First-principles data

compound & space group & system & lab value & method & work function [eV] \\
\hline
GeKRh & No. 62 & (001) surface plane & - & r2SCAN meta-GGA & 2.99 \\
Cu3Au-type CdPt$_{3}$ & - & (111) surface plane & - & DFT (PBE) & 5.00 \\
NiH & Fm-3m & (210) surface, no spin & - & r2SCAN meta-GGA & 4.49 \\
PdSbTe & No. 198 & (210) surface plane & - & r2SCAN meta-GGA & 4.72 \\
γ-Ga & Cmcm & (001) surface & Ga (Cmce): work function = 4.1 eV & r2SCAN meta-GGA & 4.33 \\
N$_{2}$SrTa & No. 166 & (10$\bar{1}$4) surface plane & - & r2SCAN meta-GGA & 1.50 \\
CaZnSi & P63/mmc & (0001) surface & - & r2SCAN meta-GGA & 1.56 \\
Au$_{2}$Ba & No. 191 & (20$\bar{2}$1) surface plane & - & r2SCAN meta-GGA & 3.24 \\
Ca3Al2Si6 & P-3m1 & (01-13) surface & - & r2SCAN meta-GGA & 3.78 \\
BaIn$_{3}$Sn$_{2}$Y$_{4}$ & No. 123 & (001) surface plane & - & DFT (PBE) & 1.93 \\
beta-ZrSi & Cmcm & (131) surface & - & DFT (PBE) & 3.47 \\
marcasite-type P$_{2}$Ru & - & (101) surface plane & - & r2SCAN+rVV10 & 5.03 \\
ordered PtCd$_{0.5}$Zn$_{0.5}$ & No. 123 & (001) surface plane & - & DFT (PBE) & 3.95 \\
Al$_{2}$Si$_{2}$Sr & No. 139 & (001) surface plane & - & r2SCAN meta-GGA & 1.88 \\
BHfHg$_{2}$ & No. 164 & (0001) surface plane & - & r2SCAN meta-GGA & 4.59 \\
TaTc & No. 221 & (100) surface plane & - & r2SCAN+rVV10 & 3.22 \\
C$_{3}$Hg$_{2}$Ta$_{2}$Ti$_{2}$ & No. 164 & (0001) surface plane & - & r2SCAN+rVV10 & 4.56 \\
anti-CdI2-type CTa$_{2}$ & - & (01$\bar{1}$2) surface plane & - & DFT (PBE) & 3.73 \\
Be$_{3}$Co & No. 221 & (110) surface plane, spin-unpolarized & - & DFT (PBE) & 4.63 \\
CaLaSi & No. 194 & (11$\bar{2}$2) surface plane & - & r2SCAN meta-GGA & 2.62 \\
MgOs & No. 129 & (001) surface plane & - & DFT (PBE) & 3.49 \\
BaCCu & No. 12 & (11$\bar{2}$) surface plane & - & r2SCAN meta-GGA & 2.34 \\
GeRhZr & No. 62 & (100) surface plane & - & r2SCAN+rVV10 & 2.89 \\
GeHfMo & No. 62 & (101) surface plane & - & r2SCAN meta-GGA & 3.83 \\